Simulation summary

Q: What does PET-OMat-S (machine-learned potential) give for a neutral H interstitial in HfTiN2 (P2/m) (24-atom cell, from the pure elements)?
A: The formation enthalpy is 1.79 eV.

Task: estimate the PBE result for a neutral vacancy on the Nb sublattice (V(Nb)) in ordered Ta0.5Nb0.5P (Imm2, no. 44) (36-site supercell, all Δμ = 0 relative to the elemental phases) (remark: doubtful: it includes the strain energy of another functional's geometry).
Answer: formation enthalpy 4.40 eV

Q: What does rev-vdW-DF2 give for a neutral vacancy on the Ti sublattice (V(Ti)) in TiNbC2 (P4/mmm, no. 123) (32-site supercell, all Δμ = 0 relative to the elemental phases) (remark: doubtful: it includes the strain energy of another functional's geometry)?
A: The formation enthalpy is 6.62 eV.

Q: What does PET-MAD-S 1.6 (machine-learned potential) give for a neutral vacancy on the Ga sublattice (V(Ga)) in InGa2As3 (Cm, no. 8) (30-site supercell, all Δμ = 0 relative to the elemental phases)?
A: The formation enthalpy is 3.66 eV.

Task: estimate the PBE result for a neutral vacancy on the S sublattice (V(S)) (site 2 of 2) in ordered Al0.5In0.5GaS3 (R3, no. 146) (30-site supercell, all Δμ = 0 relative to the elemental phases) (remark: doubtful: it includes the strain energy of another functional's geometry).
Answer: formation enthalpy 1.83 eV

Q: What does MACE-MPA-0 (machine-learned potential) give for a neutral vacancy on the Sn sublattice (V(Sn)) in ordered Sn0.25Ge0.125Si0.625 (Cmm2, no. 35) (32-site supercell, all Δμ = 0 relative to the elemental phases)?
A: The formation enthalpy is 1.64 eV.

Task: estimate the PET-OMat-S (machine-learned potential) result for a neutral Co interstitial (Co(i)) in CoZnTe2 (P-4m2, no. 115) (+3% biaxial (001) strain, 32-atom supercell, elemental reference states).
Answer: formation enthalpy 0.84 eV

Task: estimate the rVV10 result for a neutral Sb interstitial (Sb(i)) in ordered BiSbS0.5Te2.5 (Cm, no. 8) (30-site supercell, all Δμ = 0 relative to the elemental phases).
Answer: formation enthalpy 2.34 eV

Task: estimate the PBE+D3(BJ) result for a neutral Mg-on-Ge antisite in MgGeN2 (P3m1) (36-atom cell, from the pure elements) (remark: doubtful: it includes the strain energy of another functional's geometry).
Answer: formation enthalpy 0.24 eV

Task: estimate the r²SCAN result for a neutral H interstitial in BaSb2O6 (P-31m) (27-atom cell, from the pure elements) (remark: doubtful: it includes the strain energy of another functional's geometry).
Answer: formation enthalpy 1.61 eV

Q: What does PBE give for neutral C in an interstitial position (C(i)) in Fe3CoB4 (Amm2, no. 38) (24-site supercell, all Δμ = 0 relative to the elemental phases) (remark: doubtful: it includes the strain energy of another functional's geometry)?
A: The formation enthalpy is 3.60 eV.

Q: What does PET-OMAD-S (machine-learned potential) give for a neutral vacancy on the Si sublattice (V(Si)) (9-fold site) in HfReSi (P31m, no. 157) (27-site supercell, all Δμ = 0 relative to the elemental phases)?
A: The formation enthalpy is 3.82 eV.

Q: What does LDA give for a neutral vacancy on the O sublattice (V(O)) in zinc-blende ZnO (32-atom supercell, O-rich conditions) (remark: doubtful: it includes the strain energy of another functional's geometry)?
A: The formation enthalpy is 4.74 eV.

Q: What does PBEsol give for a neutral vacancy on the Si sublattice (V(Si)) (site 2 of 2) in alpha-trisilicon tetranitride (28-atom supercell, Si-rich conditions)?
A: The formation enthalpy is 11.99 eV.

Q: What does r²SCAN give for a neutral Al-on-Cu antisite (site 2 of 3) in PtCu3Al6 (P3m1) (30-atom cell, from the pure elements)?
A: The formation enthalpy is 1.50 eV.

Task: estimate the MACE-MPA-0 (machine-learned potential) result for a neutral C vacancy (next to 3 Si and 1 V) in VSiC2 (P63mc) (32-atom cell, from the pure elements).
Answer: formation enthalpy 1.37 eV